[PBEsol] Au4As5P [Cm, monoclinic]: energy of mixing from Au2P3 and Au2As3 in the C2/m structure = 36.56 meV/atom